Computed values

Task: estimate the vdW-DF2 result for the (11-20) surface plane of hexagonal Y4InSnC2 (yttrium indium tin carbide) (P-6m2, hexagonal) (7.1 Å film) (remark: doubtful).
Answer: density of states within about 0.2 eV of the Fermi level 0.591 states/eV per atom

Q: What does HISS give for orthorhombic Y2Co2Zn intermetallic (Immm, orthorhombic)?
A: The computed band gap is 0.00 eV.

Q: What does r2SCAN+D3(BJ) give for a neutral Se antisite on the Ga site (site 4 of 4) in triclinic Ga2TeSe (P-1, triclinic) (32-atom cell, from the pure elements) (remark: doubtful: it includes the strain energy of another functional's geometry)?
A: The defect formation energy is 1.86 eV.

Q: What does PBEsol+SOC give for a neutral Cu-site vacancy in monoclinic KMgCuS2 (potassium magnesium copper sulfide) (P2/c, monoclinic) (40-atom cell)?
A: The net spin moment of the cell is 1 μB, the largest spin moment on one atom is 0.261 μB and the largest orbital moment on one atom, in size is 0.004 μB.

Task: estimate the PET-MAD-S 1.6 (machine-learned potential) result for MgY2Sc (P4/mmm).
Answer: shear modulus (Hill average) 14.52 GPa, Young's modulus (Hill average) 38.75 GPa, elastic constant C11 60.88 GPa, elastic constant C12 22.27 GPa, elastic constant C13 38.15 GPa and elastic constant C33 38.38 GPa

Task: estimate the LDA result for Hg incorporated on the In sublattice (site 3 of 4) in trigonal AlIn2PSb2 (P3m1, trigonal) (1 in 16) (remark: doubtful: the moment doesn't fit the electron count, so bands are partly filled on this k-mesh).
Answer: net spin moment of the cell 0.612 μB and largest spin moment on one atom 0.120 μB

Q: What does PBEsol give for a neutral interstitial O atom in trigonal GaIn5P4As2 (P3m1, trigonal) (36-atom cell, from the pure elements)?
A: The defect formation energy is -1.48 eV.

Task: estimate the rVV10 result for an atomically thin sheet of trigonal GeBiTe3 (P-31m, trigonal) (2 layers).
Answer: computed smallest direct gap 0.695 eV